We ran r2SCAN molecular dynamics on one impact of a neutral 50 eV Ar atom on initially clean buckled-dimer Si(100)-p(2×2) with 10.2 Cl atoms added per nm² (θ = 0°, impact point 0.1 Å from the topmost atom, Cl, trajectory 0.10 Å from Cl sitting 1.0 Å above the top and 1.68 Å from top-level Si, T = 0 K, depth measured downward from the host's top atom, negative above it) (remark: one trajectory, not a mean) and found that its distance from the projectile to its nearest atom (at 0.8 fs) is 3.67 Å, its distance from the projectile to its nearest atom (at 5 fs) is 3.02 Å, its distance from the projectile to its nearest atom (at 9.2 fs) is 2.38 Å, its distance from the projectile to its nearest atom (at 13.6 fs) is 1.76 Å, its distance from the projectile to its nearest atom (at 18.9 fs) is 1.38 Å and its distance from the projectile to its nearest atom (at 20.3 fs) is 1.42 Å. We ran r2SCAN molecular dynamics on one impact of a neutral 50 eV Ar atom on rearranged form of amorphous Si3N4 with F and NH (incident at 75° from the normal, on a line that passes 1.95 Å from F 0.4 Å below the top and 1.99 Å from H 0.7 Å above the top, slab at 0 K, depths below the host's highest atom, negative above it) (remark: one trajectory, not a mean; a learned potential made the glass) and found that its distance from the projectile to its nearest atom (at 0.8 fs) is 3.09 Å, its distance from the projectile to its nearest atom (at 5 fs) is 2.80 Å, its distance from the projectile to its nearest atom (at 9.2 fs) is 2.65 Å, its distance from the projectile to its nearest atom (at 13.4 fs) is 2.67 Å, its distance from the projectile to its nearest atom (at 17.6 fs) is 2.84 Å and its distance from the projectile to its nearest atom (at 21.8 fs) is 3.13 Å. When one impact of a neutral 25 eV H atom on monolayer of WSe2 (incident along the normal, on a line that passes 0.51 Å from Se at the top and 1.48 Å from W 1.7 Å below the top, slab at 0 K, depths below the host's highest atom, negative above it) is calculated with r2SCAN molecular dynamics (remark: the pseudopotentials make the closest collision's repulsion too low; one trajectory, not a mean), the distance from the projectile to its nearest atom (at 15.5 fs) is 3.40 Å. We ran r2SCAN molecular dynamics on one impact of a neutral 25 eV Ar atom on initially bare TiN(100), after adding 8.4 O per nm² (normal incidence, impact parameters 1.91 Å to O (0.2 Å above the surface) and 0.89 Å to N (2.0 Å below), slab at 0 K, depth measured from the topmost host atom, positive inward) (remark: one trajectory, not a mean) and found that its distance from the projectile to its nearest atom (at 39.2 fs) is 1.65 Å, its distance from the projectile to its nearest atom (at 129 fs) is 2.60 Å, its distance from the projectile to its nearest atom (at 208.9 fs) is 3.06 Å, its distance from the projectile to its nearest atom (at 258.9 fs) is 2.99 Å and its distance from the projectile to its nearest atom (at 334.5 fs) is 3.87 Å. We ran r2SCAN molecular dynamics on one impact of a neutral 25 eV Xe atom on clean Cu(111) (incident perpendicular to a 0 K slab, targeted 0.1 Å from the uppermost Cu atom, undeflected path passing 0.10 Å from a top Cu atom and 1.36 Å from one 2.1 Å below the top, depths positive below and negative above the uppermost host atom) (remark: one trajectory, not a mean) and found that its distance from the projectile to its nearest atom (at 1.3 fs) is 4.38 Å, its distance from the projectile to its nearest atom (at 11.6 fs) is 3.75 Å, its distance from the projectile to its nearest atom (at 22.3 fs) is 3.10 Å, its distance from the projectile to its nearest atom (at 33 fs) is 2.45 Å, its distance from the projectile to its nearest atom (at 44.2 fs) is 1.86 Å and its distance from the projectile to its nearest atom (at 49.4 fs) is 1.72 Å. When one impact of a neutral 25 eV C atom on bare (-111)-oriented monoclinic HfO₂ surface (normal impact, in-plane distance from the aim point 0.80 Å for O (depth 1.2 Å) and 1.59 Å for Hf (depth 1.2 Å), sample at 0 K, depths referenced to the topmost host atom, negative outward) is calculated with r2SCAN molecular dynamics (remark: one trajectory, not a mean), the distance from the projectile to its nearest atom (at 0.4 fs) is 3.52 Å, the distance from the projectile to its nearest atom (at 3.6 fs) is 3.07 Å, the distance from the projectile to its nearest atom (at 6.7 fs) is 2.69 Å, the distance from the projectile to its nearest atom (at 9.8 fs) is 2.10 Å, the distance from the projectile to its nearest atom (at 12.9 fs) is 1.53 Å and the distance from the projectile to its nearest atom (at 16 fs) is 1.06 Å. We ran r2SCAN molecular dynamics on one impact of a neutral 50 eV Ar atom on adsorbate-free Si₀.₅Ge₀.₅(100) with p(2×2) dimer buckling (55° off-normal incidence, trajectory 1.65 Å from an outermost Ge and 1.99 Å from Ge 1.5 Å beneath the top, 0 K substrate, depths referenced to the uppermost host atom, positive downward, negative above it) (remark: one trajectory, not a mean) and found that its distance from the projectile to its nearest atom (at 0.8 fs) is 3.86 Å, its distance from the projectile to its nearest atom (at 5 fs) is 3.28 Å, its distance from the projectile to its nearest atom (at 9.2 fs) is 2.74 Å, its distance from the projectile to its nearest atom (at 13.4 fs) is 2.27 Å, its distance from the projectile to its nearest atom (at 17.8 fs) is 1.93 Å and its distance from the projectile to its nearest atom (at 22.2 fs) is 1.83 Å.